Ag4As2BaP2Sr3 (#8) was studied in PET-OMat-S (machine-learned potential), where its bulk modulus equals 51 GPa. Within MACE-MPA-0 (machine-learned potential), Cu6InRh3Sn2 (#12) is found to have a bulk modulus of 147 GPa. C2NbW2Zr (#6) was studied in DFT (PBEsol), where its bulk modulus equals 248 GPa. Within EAM (force field), AgCu2Ni9 (#12) is found to have a bulk modulus of 137 GPa. Within HSE06 hybrid DFT, Cd2Fe3Si (#166) is found to have a bulk modulus of 100 GPa. When InTe (Fm-3m) is measured, the bulk modulus is 69.7 GPa (6-coordinate). Within DFT (PBEsol), InTe (#225) is found to have a bulk modulus of 49 GPa. Ag2AlF6Na (#225) was studied in PET-MAD-S 1.6 (machine-learned potential), where its bulk modulus equals 70 GPa. MgTaTi (#129) was studied in DFT (PBEsol), where its bulk modulus equals 83 GPa. Within DFT (PBEsol), Mn5Si (#155) is found to have a bulk modulus of 273 GPa. Within PET-OMat-S (machine-learned potential), CdNa2P2Zn (#187) is found to have a bulk modulus of 34 GPa. Within MACE-MPA-0 (machine-learned potential), SnTaZr2 (#63) is found to have a bulk modulus of 131 GPa. Within PET-OMat-S (machine-learned potential), BaMoO8SrW (#82) is found to have a bulk modulus of 58 GPa. Within DFT (PBEsol), Bi3Cd2KMg2 (#166) is found to have a bulk modulus of 26 GPa. Within PET-MAD-S 1.6+D3(BJ) (machine-learned potential), In2N7Sc4Y (#160) is found to have a bulk modulus of 189 GPa. Within DFT (PBEsol), Cu2InMg (#123) is found to have a bulk modulus of 91 GPa. NiPZr2 (#38) was studied in DFT (PBEsol), where its bulk modulus equals 165 GPa. Within r2SCAN meta-GGA, Mg2HfZr7Zn2 (I4mm) is found to have a bulk modulus of 81 GPa. Within PET-MAD-S 1.6 (machine-learned potential), AlAsGa2InSb3 (#6) is found to have a bulk modulus of 50 GPa. Within DFT (PBEsol), AgCaLaPd (#216) is found to have a bulk modulus of 63 GPa. Ba2WO5 (C2/c) was studied in HSE06 hybrid DFT, where its bulk modulus equals 83 GPa. GeMg3N3 (#148) was studied in PET-MAD-S 1.6 (machine-learned potential), where its bulk modulus equals 56 GPa. Ge4NiPt3Ti4 (#160) was studied in DFT (PBEsol), where its bulk modulus equals 164 GPa. Within HSE06 hybrid DFT, NiSiY (#129) is found to have a bulk modulus of 103 GPa. MgScY2 (#123) was studied in PET-MAD-S 1.6 (machine-learned potential), where its bulk modulus equals 39 GPa. GeNi2Pd (#123) was studied in DFT (PBEsol), where its bulk modulus equals 207 GPa. Within MACE-MPA-0 (machine-learned potential), AlCuTi (#129) is found to have a bulk modulus of 130 GPa. Rh5Ru (#65) was studied in MACE-MPA-0 (machine-learned potential), where its bulk modulus equals 303 GPa. Within rVV10, HgI4Mg2 (#166) is found to have a bulk modulus of 17 GPa. AgInMg2Te4 (#121) was studied in DFT (PBEsol), where its bulk modulus equals 40 GPa. MgCd2Zn3Se6 (P3m1) was studied in DFT (PBEsol), where its bulk modulus equals 56 GPa. Br3CdCl2IIrRb (#1) was studied in PET-MAD-S 1.6 (machine-learned potential), where its bulk modulus equals 16 GPa. LiSbSr (#129) was studied in PET-MAD-S 1.6 (machine-learned potential), where its bulk modulus equals 35 GPa.